Relaxed structures from a DFT study of these cases:
- an O vacancy with added 2 H near the interface of orthorhombic Hf0.5Zr0.5O2(100) on amorphous SiO2
- an O vacancy near the interface of orthorhombic Hf0.5Zr0.5O2(100) on amorphous SiO2

They can include metastable forms and reference structures, such as a clean host or a free molecule. Learned potentials proposed many of the starting structures, and made any amorphous part.

A periodic cell (H2Hf25O173Si37Zr25, charge +1, net moment 1 μB), relaxed in r2SCAN:
262
Lattice="11.3069 0 0 0.0483 11.343 0 0 0 25.8547" pbc="T T T"
O 11.19 10.266 0.023
O 6.746 1.06 0.146
O 2.878 5.994 0.146
O 4.953 7.641 0.204
O 7.273 8.823 0.237
O 9.318 1.881 0.288
O 0.349 6.765 0.301
O 2.453 10.904 0.35
O 4.878 4.094 0.402
Zr 2.439 1.829 0.934
Zr 9.128 4.111 0.935
Hf 1.1 4.96 0.925
Hf 3.566 9.28 1.02
Zr 11.309 8.595 1.165
Zr 6.849 10.681 1.245
Zr 4.657 5.832 1.267
Hf 10.481 0.6 1.421
Hf 5.929 2.764 1.351
Hf 8.245 7.386 1.382
O 8.814 10.724 1.728
O 4.272 1.572 1.758
O 10.935 3.677 1.819
O 6.608 6.18 1.843
O 1.877 8.431 1.865
O 0.957 1.078 2.447
O 7.711 3.308 2.425
O 2.051 3.401 2.438
O 5.342 10.072 2.382
O 9.933 7.913 2.542
O 8.916 5.599 2.572
O 4.183 7.907 2.634
O 6.508 1.009 2.736
O 3.242 5.574 2.658
O 11.059 10.221 2.672
O 0.728 6.113 2.924
O 5.314 4 3.009
O 7.507 8.657 2.955
O 3.032 10.711 3.01
O 9.811 1.605 3.104
Zr 4.618 0.493 3.594
Zr 0.287 2.843 3.6
Zr 7.08 5.102 3.634
Zr 2.446 7.318 3.592
Zr 9.29 9.686 3.698
Hf 5.671 8.579 3.934
Hf 7.973 1.805 4.006
Hf 3.455 4.065 4.006
Hf 10.33 6.292 3.993
Hf 1.28 10.873 3.957
O 3.52 1.973 4.442
O 10.359 4.233 4.504
O 5.838 6.517 4.458
O 1.271 8.784 4.486
O 8.119 11.09 4.516
O 0.538 1.271 5.02
O 9.603 8.083 5.044
O 5.095 10.326 5.011
O 7.323 3.548 5.056
O 2.78 5.805 5.122
O 1.708 3.545 5.235
O 8.492 5.823 5.205
O 3.965 8.074 5.241
O 6.216 1.288 5.338
O 10.739 10.374 5.259
O 4.709 4.241 5.725
O 0.207 6.51 5.713
O 6.992 8.799 5.658
O 2.499 11.068 5.702
O 9.199 2.007 5.753
Zr 2.342 1.785 6.265
Zr 9.142 4.076 6.278
Zr 4.598 6.339 6.259
Zr 0.113 8.626 6.251
Zr 6.89 10.873 6.268
Hf 10.411 0.625 6.585
Hf 1.391 5.132 6.642
Hf 8.165 7.423 6.565
Hf 3.68 9.666 6.583
Hf 5.891 2.867 6.652
O 6.459 6.229 7.098
O 1.963 8.534 7.119
O 4.171 1.729 7.169
O 10.987 3.966 7.157
O 8.714 10.837 7.173
O 0.863 1.132 7.593
O 9.932 7.953 7.634
O 5.432 10.218 7.637
O 7.652 3.428 7.709
O 3.179 5.644 7.709
O 8.822 5.689 7.825
O 4.312 7.969 7.849
O 11.085 10.218 7.82
O 6.555 1.147 7.992
O 2.03 3.397 7.955
O 0.794 6.259 8.349
O 7.552 8.551 8.316
O 9.813 1.751 8.414
O 3.095 10.803 8.359
O 5.266 3.949 8.464
Zr 4.753 0.62 8.938
Zr 0.211 2.888 8.948
Zr 6.97 5.243 8.876
Zr 2.536 7.442 8.876
Zr 9.273 9.736 8.871
Hf 1.254 10.846 9.149
Hf 10.249 6.429 9.161
Hf 7.997 1.902 9.307
Hf 3.429 4.061 9.317
Hf 5.73 8.7 9.253
O 5.694 6.59 9.693
O 1.248 8.78 9.653
O 10.342 4.367 9.808
O 3.572 1.978 9.95
O 8.38 11.275 9.986
O 0.676 1.237 10.108
O 9.648 8.158 10.232
O 5.209 10.457 10.236
O 2.777 5.838 10.303
O 7.343 3.692 10.368
O 8.429 5.986 10.383
O 10.769 10.387 10.369
O 3.927 8.239 10.536
O 6.288 1.399 10.659
O 1.652 3.571 10.673
O 7.085 8.97 10.906
O 0.038 6.548 11.017
O 9.19 2.239 11.141
O 2.336 10.882 11.122
O 4.71 4.307 11.166
Zr 2.225 1.605 11.54
Zr 9.097 4.309 11.477
Zr 4.455 6.487 11.488
Zr 0.171 8.674 11.454
Hf 10.005 0.428 11.656
Zr 6.779 10.873 11.703
Hf 8.289 7.569 11.818
Hf 6.066 3 11.913
Hf 1.273 5.3 11.895
H 3.909 3.106 12.035
O 6.403 6.476 12.144
O 1.89 8.23 12.271
Hf 3.373 9.556 12.332
O 10.877 4.035 12.528
O 0.278 1.509 12.584
O 8.448 11.236 12.631
O 9.916 8.205 12.885
O 10.966 10.359 12.945
O 3.08 5.779 12.956
O 8.797 5.846 12.984
O 3.363 1.035 13.113
O 5.185 10.525 13.098
O 7.414 3.878 13.189
O 4.645 7.852 13.184
O 5.932 1.534 13.263
Si 0.216 2.868 13.43
O 1.816 3.316 13.418
O 7.315 8.41 13.48
Si 6.144 7.348 13.557
Si 4.74 0.601 13.847
O 0.796 5.969 13.757
H 4.254 3.492 14.027
Si 10.348 9.304 14.031
Si 7.807 5.201 14.123
O 2.708 9.904 14.176
Si 2.252 6.171 14.386
O 6.508 6.118 14.593
Si 2.929 3.522 14.659
O 10.885 2.636 14.845
O 0.328 8.739 14.809
O 9.21 9.617 15.133
O 2.574 7.499 15.213
Si 1.888 8.973 15.196
O 2.657 4.933 15.368
O 4.685 0.685 15.478
O 8.665 4.976 15.463
O 2.696 2.304 15.682
O 0.278 0.27 15.961
Si 10.951 1.731 16.19
O 9.486 7.35 16.411
Si 4.016 1.791 16.481
O 9.41 1.523 16.614
O 4.931 3.152 16.593
Si 9.196 8.94 16.627
Si 9.37 5.767 16.708
O 1.786 9.591 16.703
O 10.763 5.01 17.035
Si 0.518 10.497 17.151
O 0.443 2.613 17.283
O 7.408 3.052 17.295
O 7.77 9.137 17.419
O 10.444 9.651 17.401
Si 5.968 3.581 17.771
Si 8.61 2.156 17.864
O 3.661 1.321 17.985
Si 11.014 3.801 18.104
O 6.037 5.159 18.148
O 8.574 5.565 18.079
O 0.783 0.003 18.492
O 8.001 0.94 18.719
O 9.652 3.102 18.681
Si 7.063 8.903 18.896
Si 7.293 5.797 19
O 5.533 2.752 19.083
O 5.452 9.065 19.189
O 0.612 4.309 19.314
O 7.285 7.366 19.298
Si 4.264 1.817 19.427
O 1.246 6.887 19.667
O 7.803 9.924 19.905
Si 8.422 0.044 19.993
Si 0.299 10.95 19.969
O 0.547 9.372 20.055
O 10.052 11.263 20.081
O 4.791 0.532 20.219
Si 1.126 5.417 20.344
O 3.281 2.618 20.448
O 7.445 5.024 20.404
O 3.073 8.702 20.396
Si 1.532 8.221 20.551
Si 4.678 8.769 20.609
O 2.595 5.07 20.887
O 0.991 0.433 21.124
O 5.047 4.379 21.198
O 7.949 0.824 21.297
O 5.191 7.409 21.332
Si 3.543 3.906 21.435
O 0.161 5.507 21.647
Si 6.559 4.586 21.682
O 5.044 9.886 21.732
Si 4.705 0.118 21.786
O 1.062 7.926 22.079
O 7.164 3.209 22.245
O 3.259 0.392 22.386
Si 7.225 1.621 22.459
Si 1.688 0.641 22.55
O 5.757 0.977 22.663
O 6.505 5.737 22.825
Si 0.448 6.605 22.81
Si 5.474 6.99 22.875
O 3.361 3.694 23.037
O 1.397 2.123 23.14
O 4.096 6.657 23.641
O 10.4 6.761 23.67
O 6.191 8.186 23.728
O 1.211 10.911 23.658
O 8.134 1.408 23.787
O 1.613 6.189 23.839
Si 2.506 2.842 24.119
Si 2.826 6.923 24.641
O 3.315 1.725 24.948
O 2.66 8.454 25.142
Si 5.896 8.66 25.225
Si 1.141 11.093 25.244
Si 7.946 1.902 25.282
Si 10.198 6.432 25.255
O 1.874 3.57 25.481
O 10.694 4.782 25.508
O 7.446 3.402 25.642
O 5.223 10.089 25.603
O 0.602 1.218 25.776
O 8.65 5.888 25.806
O 9.695 7.979 25.845

A periodic cell (H2Hf25O173Si37Zr25, charge +2), relaxed in r2SCAN:
262
Lattice="11.3069 0 0 0.0483 11.343 0 0 0 25.8547" pbc="T T T"
O 2.851 5.987 0.133
O 11.185 10.248 0.055
O 6.74 1.02 0.165
O 4.941 7.637 0.204
O 7.26 8.811 0.233
O 9.312 1.831 0.276
O 0.33 6.747 0.292
O 4.871 4.063 0.403
O 2.447 10.899 0.378
Zr 2.433 1.806 0.94
Zr 9.125 4.07 0.911
Hf 1.083 4.942 0.923
Hf 3.553 9.269 1.03
Zr 4.641 5.814 1.236
Zr 11.292 8.563 1.171
Hf 5.924 2.727 1.343
Zr 6.843 10.647 1.27
Hf 10.471 0.571 1.435
Hf 8.225 7.357 1.364
O 8.81 10.696 1.747
O 4.265 1.544 1.779
O 10.931 3.641 1.816
O 6.591 6.148 1.833
O 1.859 8.418 1.878
O 7.708 3.27 2.412
O 2.048 3.363 2.448
O 5.321 10.053 2.406
O 0.949 1.038 2.473
O 8.909 5.558 2.545
O 9.91 7.877 2.53
O 3.243 5.544 2.641
O 4.169 7.879 2.626
O 11.038 10.19 2.72
O 6.508 0.973 2.755
O 0.728 6.086 2.902
O 7.488 8.65 2.934
O 5.314 3.949 3.014
O 9.807 1.58 3.113
O 3.017 10.685 3.052
Zr 4.606 0.472 3.602
Zr 0.29 2.796 3.599
Zr 7.075 5.054 3.603
Zr 2.438 7.293 3.579
Zr 9.267 9.643 3.702
Hf 5.646 8.558 3.926
Hf 7.977 1.77 4.008
Hf 3.454 4.026 3.981
Hf 10.326 6.248 3.959
Hf 1.265 10.844 3.991
O 5.843 6.497 4.441
O 3.523 1.941 4.479
O 10.362 4.191 4.489
O 1.263 8.751 4.501
O 8.133 11.062 4.547
O 7.325 3.501 5.048
O 9.604 8.027 5.006
O 5.08 10.306 5.043
O 0.526 1.238 5.064
O 2.793 5.77 5.1
O 1.707 3.513 5.217
O 8.493 5.76 5.153
O 3.947 8.06 5.241
O 6.211 1.247 5.352
O 10.736 10.318 5.368
O 7 8.787 5.609
O 4.7 4.197 5.714
O 0.219 6.476 5.683
O 2.49 11.054 5.735
O 9.212 1.955 5.771
Zr 9.166 4.023 6.245
Zr 4.612 6.304 6.221
Zr 6.872 10.84 6.249
Zr 2.336 1.77 6.287
Zr 0.116 8.553 6.254
Hf 8.151 7.355 6.471
Hf 5.88 2.837 6.64
Hf 1.438 5.092 6.612
Hf 3.67 9.673 6.596
Hf 10.407 0.581 6.663
O 6.468 6.156 7.046
O 11.018 3.961 7.132
O 1.945 8.58 7.149
O 4.183 1.656 7.217
O 8.654 10.857 7.249
O 0.873 1.093 7.648
O 9.881 7.943 7.574
O 7.662 3.384 7.684
O 3.208 5.639 7.698
O 5.438 10.207 7.702
O 8.843 5.641 7.765
O 4.327 7.95 7.802
O 2.066 3.382 7.921
O 6.553 1.121 8.047
O 10.967 10.234 8.07
O 7.505 8.461 8.165
O 0.826 6.305 8.269
O 9.812 1.805 8.424
O 5.311 3.928 8.41
O 3.089 10.76 8.43
Zr 6.998 5.188 8.84
Zr 2.564 7.428 8.834
Zr 0.262 2.887 8.903
Zr 9.062 9.659 8.882
Zr 4.733 0.605 8.993
Hf 10.294 6.429 9.035
Hf 5.712 8.638 9.179
Hf 7.997 1.936 9.26
Hf 1.214 10.794 9.282
Hf 3.538 4.076 9.361
O 5.743 6.587 9.618
O 10.373 4.375 9.732
O 1.328 8.737 9.75
O 3.618 2.027 9.951
O 9.846 8.189 10.142
O 0.57 1.244 10.173
O 8.673 11.334 10.172
O 2.744 5.888 10.285
O 8.469 6.099 10.285
O 7.443 3.717 10.357
O 5.195 10.331 10.407
O 3.99 8.182 10.497
O 7.426 9.127 10.485
O 1.665 3.572 10.617
O 6.329 1.304 10.661
O 0.05 6.455 10.943
O 11.143 10.369 10.97
O 4.655 4.413 11.067
O 2.569 11.048 11.062
O 9.16 2.407 11.303
Zr 9.22 4.518 11.414
Zr 4.582 6.332 11.448
Zr 2.247 1.67 11.475
Hf 8.424 7.72 11.615
Zr 0.327 8.453 11.57
Zr 6.857 10.753 11.674
Hf 10.059 0.58 11.754
Hf 1.395 5.285 11.826
O 6.533 6.799 12.037
Hf 3.678 9.632 12.041
Hf 7.042 2.493 12.206
O 2.083 8.571 12.352
O 10.927 4.165 12.516
O 0.39 1.645 12.626
O 7.914 0.727 12.666
O 9.861 8.685 12.739
O 3.106 5.997 12.93
O 9.004 6.179 12.899
O 7.25 8.976 13.027
O 5.166 10.939 13.033
O 3.21 1.326 13.205
O 7.744 4.153 13.247
O 4.737 8.109 13.179
Si 0.283 3.024 13.435
O 1.828 3.633 13.405
Si 6.276 7.73 13.397
O 5.659 2.14 13.493
O 0.776 6.441 13.467
O 10.142 11.111 13.535
Si 4.645 0.958 13.863
H 4.235 3.926 14.133
Si 8.065 5.548 14.093
Si 10.079 9.624 14.082
Si 2.185 6.514 14.241
O 2.657 10.287 14.219
H 2.408 11.226 14.232
O 6.862 6.643 14.48
O 0.249 9.148 14.554
Si 2.899 3.897 14.696
O 10.947 2.837 14.85
O 2.515 7.854 15.05
Si 1.749 9.256 15.147
O 8.96 9.39 15.208
O 2.424 5.308 15.314
O 4.519 0.886 15.497
O 8.833 5.29 15.472
O 2.657 2.67 15.711
O 0.31 0.444 15.959
Si 10.954 1.899 16.169
O 9.402 1.706 16.545
Si 3.932 2.037 16.507
O 4.925 3.325 16.673
O 1.621 9.713 16.69
O 9.707 7.46 16.75
Si 9.139 8.972 16.77
Si 9.455 5.878 16.867
O 10.801 5.062 17.196
Si 0.42 10.693 17.18
O 0.457 2.682 17.314
O 7.404 3.126 17.378
O 10.305 9.929 17.368
O 7.71 9.103 17.535
Si 8.623 2.209 17.872
Si 5.968 3.648 17.877
O 3.54 1.512 17.983
O 8.536 5.596 18.135
Si 11.039 3.811 18.21
O 6.029 5.212 18.309
O 0.678 0.15 18.539
O 8.092 0.902 18.638
O 9.665 3.106 18.746
Si 7.012 8.9 19.011
O 5.525 2.74 19.134
Si 7.311 5.832 19.133
O 5.392 8.989 19.206
Si 4.197 1.869 19.442
O 0.669 4.238 19.421
O 7.337 7.396 19.477
O 1.202 6.857 19.667
O 0.566 9.384 19.916
Si 8.393 0.082 19.997
O 7.665 10.014 19.978
Si 0.252 10.954 19.998
O 4.649 0.513 20.163
O 9.997 11.16 20.189
Si 1.143 5.409 20.398
O 3.02 8.66 20.426
O 3.266 2.674 20.504
O 7.492 5.017 20.509
Si 1.469 8.215 20.519
Si 4.618 8.734 20.63
O 2.624 5.138 20.955
O 0.957 0.395 21.167
O 7.941 1.013 21.207
O 5.069 4.395 21.258
O 5.152 7.389 21.358
Si 3.556 3.952 21.49
Si 4.656 0.114 21.739
O 0.15 5.499 21.674
O 4.999 9.883 21.709
Si 6.572 4.607 21.776
O 0.92 7.977 22.032
O 3.24 0.39 22.406
O 7.144 3.246 22.399
Si 7.202 1.645 22.457
Si 1.672 0.628 22.58
O 5.738 0.978 22.572
Si 0.392 6.64 22.801
O 6.504 5.777 22.895
Si 5.451 7.009 22.903
O 3.352 3.715 23.084
O 1.391 2.113 23.163
O 4.078 6.665 23.668
O 10.348 6.752 23.668
O 6.151 8.234 23.723
O 1.204 10.893 23.687
O 8.09 1.323 23.78
O 1.581 6.265 23.814
Si 2.501 2.832 24.138
Si 2.799 6.94 24.645
O 3.315 1.714 24.964
Si 10.173 6.412 25.249
O 2.642 8.467 25.163
Si 5.876 8.67 25.231
Si 7.935 1.847 25.273
Si 1.135 11.074 25.269
O 1.864 3.55 25.499
O 10.685 4.763 25.501
O 7.442 3.353 25.629
O 5.205 10.09 25.638
O 0.594 1.2 25.799
O 8.633 5.858 25.796
O 9.674 7.959 25.845

A periodic cell (H2Hf25O173Si37Zr25, charge +2), relaxed in r2SCAN:
262
Lattice="11.3069 0 0 0.0483 11.343 0 0 0 25.8547" pbc="T T T"
O 11.17 10.276 0.031
O 2.863 6.003 0.139
O 6.733 1.061 0.171
O 4.94 7.651 0.203
O 7.26 8.83 0.248
O 9.303 1.883 0.303
O 0.335 6.769 0.302
O 4.859 4.09 0.424
O 2.435 10.908 0.356
Zr 2.428 1.829 0.943
Zr 9.119 4.108 0.936
Hf 1.086 4.968 0.93
Hf 3.546 9.277 1.006
Zr 11.292 8.599 1.161
Zr 4.639 5.841 1.258
Zr 6.833 10.678 1.26
Hf 10.468 0.603 1.429
Hf 5.916 2.761 1.366
Hf 8.23 7.383 1.38
O 8.799 10.726 1.747
O 4.257 1.57 1.783
O 10.927 3.677 1.83
O 6.592 6.175 1.849
O 1.86 8.434 1.873
O 7.7 3.305 2.438
O 5.327 10.074 2.403
O 0.94 1.074 2.462
O 2.044 3.389 2.469
O 9.918 7.912 2.542
O 8.905 5.594 2.573
O 4.17 7.904 2.629
O 3.232 5.569 2.657
O 11.046 10.219 2.683
O 6.493 1.007 2.764
O 0.719 6.112 2.928
O 5.304 3.984 3.036
O 7.492 8.657 2.96
O 3.015 10.716 3.035
O 9.798 1.603 3.121
Zr 4.599 0.487 3.603
Zr 0.276 2.837 3.607
Zr 7.067 5.093 3.63
Zr 2.433 7.317 3.583
Zr 9.272 9.685 3.693
Hf 5.652 8.576 3.932
Hf 7.961 1.801 4.018
Hf 3.446 4.057 4.008
Hf 10.319 6.288 3.987
Hf 1.261 10.873 3.967
O 3.524 1.966 4.489
O 10.353 4.232 4.517
O 5.818 6.512 4.462
O 1.26 8.781 4.496
O 8.111 11.085 4.542
O 0.53 1.268 5.04
O 9.596 8.076 5.042
O 5.081 10.324 5.036
O 7.311 3.541 5.068
O 2.774 5.798 5.121
O 8.476 5.816 5.195
O 3.946 8.076 5.244
O 1.702 3.536 5.256
O 10.719 10.371 5.273
O 6.213 1.276 5.39
O 0.202 6.505 5.717
O 6.981 8.797 5.653
O 2.483 11.064 5.73
O 9.195 2.007 5.766
O 4.694 4.228 5.752
Zr 4.59 6.331 6.248
Zr 0.103 8.618 6.243
Zr 2.339 1.78 6.282
Zr 9.123 4.072 6.267
Zr 6.879 10.852 6.276
Hf 8.162 7.416 6.544
Hf 10.398 0.623 6.588
Hf 1.393 5.125 6.634
Hf 3.672 9.666 6.588
Hf 5.868 2.854 6.68
O 6.453 6.224 7.092
O 1.95 8.55 7.137
O 10.982 3.965 7.166
O 8.691 10.86 7.211
O 4.151 1.72 7.251
O 0.844 1.125 7.611
O 9.921 7.952 7.629
O 7.636 3.416 7.713
O 3.172 5.64 7.715
O 5.422 10.215 7.683
O 8.825 5.679 7.81
O 4.302 7.959 7.84
O 11.057 10.211 7.833
O 2.029 3.387 7.986
O 6.522 1.142 8.078
O 0.797 6.265 8.345
O 7.543 8.544 8.271
O 9.798 1.756 8.442
O 3.091 10.806 8.394
O 5.261 3.952 8.495
Zr 6.973 5.239 8.85
Zr 0.18 2.911 8.93
Zr 2.525 7.433 8.863
Zr 9.244 9.736 8.875
Zr 4.739 0.597 9.005
Hf 10.257 6.432 9.135
Hf 1.228 10.839 9.129
Hf 5.725 8.675 9.222
Hf 7.979 1.898 9.344
Hf 3.434 4.066 9.343
O 5.688 6.579 9.687
O 1.264 8.8 9.671
O 10.348 4.392 9.814
O 0.682 1.246 10.116
O 3.632 2.005 10.092
O 8.407 11.281 10.053
O 9.681 8.159 10.213
O 7.359 3.705 10.347
O 2.773 5.832 10.311
O 5.162 10.392 10.328
O 8.429 6.001 10.361
O 10.776 10.406 10.394
O 3.911 8.2 10.52
O 1.632 3.571 10.68
O 6.316 1.363 10.788
O 7.186 8.978 10.757
O 0.054 6.578 11.008
O 2.385 10.95 11.124
O 9.207 2.281 11.157
O 4.659 4.298 11.24
Zr 2.136 1.642 11.483
Zr 9.1 4.338 11.474
Zr 4.471 6.44 11.489
Zr 0.172 8.698 11.459
Hf 9.962 0.458 11.675
Hf 8.33 7.584 11.749
Zr 6.825 10.743 11.742
Hf 6.061 3.077 11.893
Hf 1.272 5.329 11.902
O 6.426 6.584 12.125
Hf 3.446 9.538 12.185
O 1.906 8.319 12.268
O 10.87 4.091 12.536
O 0.258 1.562 12.593
O 8.345 0.026 12.694
O 9.887 8.268 12.87
O 3.066 5.864 12.971
O 8.821 5.916 12.965
O 10.923 10.426 12.97
O 4.649 7.957 13.132
O 5.137 10.734 13.099
O 7.382 3.991 13.184
O 7.237 8.687 13.275
O 3.052 0.969 13.397
O 5.472 1.919 13.354
Si 0.204 2.924 13.441
O 1.801 3.396 13.427
Si 6.17 7.522 13.49
O 0.766 6.094 13.715
H 2.55 0.154 13.805
Si 4.628 0.712 13.949
Si 10.311 9.354 14.037
H 4.181 3.683 14.079
Si 7.816 5.312 14.113
O 2.648 10.036 14.087
Si 2.211 6.29 14.372
O 6.606 6.363 14.569
Si 2.876 3.664 14.71
O 10.864 2.701 14.85
O 0.31 8.797 14.789
O 2.596 7.637 15.14
Si 1.866 9.084 15.145
O 9.165 9.626 15.137
O 2.537 5.069 15.401
O 8.64 5.04 15.461
O 4.601 0.733 15.572
O 2.665 2.432 15.724
O 0.248 0.335 15.947
Si 10.915 1.794 16.196
O 9.49 7.386 16.428
Si 3.961 1.897 16.55
O 9.375 1.591 16.612
O 4.905 3.229 16.643
Si 9.188 8.97 16.647
O 1.793 9.701 16.647
Si 9.351 5.805 16.726
O 10.738 5.039 17.045
Si 0.508 10.566 17.141
O 0.421 2.652 17.291
O 7.382 3.105 17.335
O 7.77 9.165 17.445
O 10.449 9.697 17.382
Si 5.949 3.635 17.828
Si 8.59 2.204 17.887
O 3.586 1.42 18.038
Si 11.001 3.839 18.123
O 8.547 5.602 18.088
O 6.017 5.211 18.204
O 0.774 0.053 18.487
O 7.997 0.972 18.725
O 9.64 3.142 18.704
Si 7.063 8.935 18.926
Si 7.289 5.839 19.042
O 5.511 2.787 19.126
O 5.448 9.08 19.195
O 0.623 4.342 19.315
O 7.309 7.407 19.346
Si 4.233 1.865 19.477
O 1.25 6.916 19.67
O 7.789 9.97 19.926
Si 8.422 0.083 20.004
O 0.556 9.406 20.034
Si 0.299 10.983 19.968
O 10.051 11.288 20.079
O 4.752 0.552 20.225
O 7.448 5.049 20.434
Si 1.127 5.449 20.352
O 3.069 8.728 20.416
O 3.268 2.653 20.519
Si 1.526 8.252 20.555
Si 4.674 8.788 20.618
O 2.59 5.109 20.919
O 0.995 0.458 21.126
O 5.044 4.415 21.239
O 7.961 0.877 21.304
O 5.188 7.426 21.336
Si 3.538 3.954 21.483
O 0.143 5.536 21.639
Si 6.561 4.615 21.715
O 5.055 9.905 21.734
Si 4.696 0.134 21.794
O 1.031 7.96 22.078
O 7.162 3.239 22.284
O 3.254 0.387 22.415
Si 7.219 1.648 22.471
Si 1.685 0.656 22.558
O 5.75 1.003 22.656
Si 0.426 6.632 22.804
O 6.51 5.771 22.853
Si 5.468 7.015 22.88
O 3.354 3.741 23.085
O 1.405 2.138 23.153
O 4.086 6.68 23.642
O 10.381 6.768 23.672
O 6.178 8.218 23.731
O 1.189 10.928 23.662
O 8.116 1.408 23.804
O 1.595 6.212 23.83
Si 2.503 2.857 24.14
Si 2.811 6.932 24.633
O 3.313 1.738 24.968
O 2.642 8.463 25.146
Si 5.886 8.675 25.229
Si 1.122 11.102 25.247
Si 7.928 1.902 25.297
Si 10.183 6.434 25.254
O 1.862 3.571 25.507
O 10.683 4.785 25.517
O 5.21 10.1 25.621
O 7.428 3.401 25.66
O 0.589 1.226 25.79
O 8.637 5.887 25.809
O 9.678 7.981 25.848
